formula, space group, system, method, remark, surface formation energy [J m⁻²], expt.
Mo4GaS8, F-43m, "(001) surface, 14.7 Å film", CHGNet 0.3.0 (machine-learned potential), -, 0.25, -
intermetallic MgGdGa(10-10) slab, P-62m, slab thickness = 6.3 Å, r2SCAN, doubtful: it includes the strain energy of another functional's geometry, 1.27, -
MoGeSi(110) slab, I4mm, slab thickness = 9.3 Å, PET-OMat-S (machine-learned potential), -, 1.69, -
magnesium zinc oxide MgZn2O3, Cmc2_1, "(100) surface plane, slab thickness = 4.9 Å", SevenNet-0+D3(BJ) (machine-learned potential), -, 1.23, -
AuIn, P4/mmm, "(110) surface, 13.4 Å film", revPBE, doubtful: it includes the strain energy of another functional's geometry, 0.20, -
hafnium tungsten oxide HfWO4, Cmmm, "(010) surface plane, slab thickness = 13.9 Å", LDA, doubtful: it includes the strain energy of another functional's geometry, 1.16, -
cadmium scandium indium oxide CdScInO4, R3m, "(11-20) surface plane, slab thickness = 7.0 Å", SevenNet-l3i5 (machine-learned potential), -, 0.88, -
MgIn5, P-62m, "(10-10) surface, 15.1 Å film", PET-OMAD-S (machine-learned potential), -, 0.46, -
sodium cobalt ruthenium oxide Na2CoRuO4, C2/m, "(010) surface plane, slab thickness = 7.6 Å", PBEsol, doubtful: it includes the strain energy of another functional's geometry, 1.23, -
α-quartz silica(0001) slab, P3_221, slab thickness = 9.1 Å, PET-OMat-S (machine-learned potential), -, 2.24, "SiO2 (quartz, P3121): mean surface energy 0.78 J/m² (powder)"
Fe2B (diiron boride), I4/mcm, "(101) surface plane, slab thickness = 7.9 Å", MACE-MPA-0 (machine-learned potential), -, 2.74, -
rutile vanadium dioxide(001) slab, -, slab thickness = 7.0 Å, PBE, doubtful: it includes the strain energy of another functional's geometry, 1.23, -
Pd2In3, P-3m1, "(10-10) surface, 12.0 Å film", PET-MAD-S 1.6 (machine-learned potential), -, 1.23, -
rock-salt lead selenide(001) slab, Fm-3m, slab thickness = 18.3 Å, PBE, doubtful: it includes the strain energy of another functional's geometry, 0.16, -
Mo2N (dimolybdenum nitride), R-3m, "(10-11) surface plane, slab thickness = 7.3 Å", PET-OMat-S (machine-learned potential), -, 2.07, -
magnesium mercury zinc telluride MgHgZnTe3, P3m1, "(11-20) surface plane, slab thickness = 6.7 Å", PBEsol, -, 0.28, -